We ran DFT-PBEsol on GeSiO4 in C2 (at a pressure of 4 GPa) (remark: doubtful) and found that its harmonic mean of the directional hole effective masses is 3.155 m₀.
When rhodochrosite (manganese(II) carbonate) in R-3c (-1.5% biaxial (10-10) strain at constant perpendicular cell length) is calculated with LDA+U (remark: doubtful), the harmonic mean of the directional hole effective masses is 2.198 m₀.
When Ga6AlP3As4 in R3m is calculated with RPBE, the harmonic mean of the directional hole effective masses is 0.201 m₀.
When WMoSe2Te2 in P3m1 (uniaxial strain ∥ [11-20]: +0.75%) is calculated with rev-vdW-DF2, the harmonic mean of the directional hole effective masses is 1.123 m₀, the strain energy is 0.546 meV atom⁻¹ and the stress along the uniaxial loading direction (positive for tension) is 1.061 GPa.
We ran GFN1-xTB (tight binding) on GeSi2N4 in Pm (biaxially strained by -3% in the (100) plane) and found that its harmonic mean of the directional hole effective masses is 2.190 m₀, its strain energy is 20.99 meV atom⁻¹ and its mean in-plane stress (negative in compression) is -9.481 GPa.
We ran DFT-PBEsol on a sheet of SbNbC2 (+2.4% uniaxial strain in its plane, at right angles to a shortest lattice vector) and found that its harmonic mean of the directional hole effective masses is 0.687 m₀, its strain energy is 5.650 meV atom⁻¹ and its uniaxial stress as force per unit width (positive for tension) is 3.118 N/m.
When BaPbSn2O6 in P4/mmm is calculated with LAK (remark: doubtful), the harmonic mean of the directional hole effective masses is 1.474 m₀.
We ran DFT-PBE on Ca3ZnF8 in Cmmm (remark: doubtful) and found that its harmonic mean of the directional hole effective masses is 3.617 m₀.